1. O vacancy near the interface between amorphous Al₂O₃ and bixbyite In₂O₃(001), Al₂O₃ on top, d = 5.1 Å from interface 2 into a-Al₂O₃, local coordination 3 × Al: r2SCAN meta-GGA (remark: one site in one model; shallow levels aren't counted; a nearby site is lower; a lower state of another sort isn't counted; the defect moves or rebonds away from this site; a lower structure may be missing) stable charge across the gap of bixbyite In2O3 2 e